First-principles data

low-density non-crystalline InGaZnO4 (mass density 5.24 g/cm³), O atom (neighbours Ga at 1.84 Å (which has 4 O), In at 2.08 Å (5 O), In at 2.18 Å (5 O)), no defects, quench #6, broadening = 1 eV, energy calibrated to expt. ZnO peak by r²SCAN with a full core hole (remark: not checked against measurements; a learned potential made the glass) -> O K-edge absorption intensity at the top of peak 1 of 3 (as a cross section) 1.08 Mb, σ_peak (O K-edge, 2nd of 3 peaks) 1.10 Mb, maximum cross-section of the 3rd of 3 peaks in the O K-edge absorption spectrum 0.47 Mb